Computed values

At the RPBE//rev-vdW-DF2 level, CH₃CH(CH₃)OH on chd-precovered Ru(0001) (1.9 chd/nm²) (1.59 nm² cell, chd: 1,3-cyclohexadiene) (remark: the same calculation in rev-vdW-DF2 missed its lab check on clean surfaces) shows an E_ads (negative if bound) of 0.29 eV. At the RPBE//rev-vdW-DF2 level, N₂ adsorbed on NH-precovered Rh(211) with 9.4 NH per nm² (in-plane cell area 1.07 nm²) (remark: the same calculation in rev-vdW-DF2 missed its lab check on clean surfaces) shows an E_ads (negative if bound) of 0.12 eV and an E_ads − E_ads(clean surface), positive if weaker of 0.59 eV.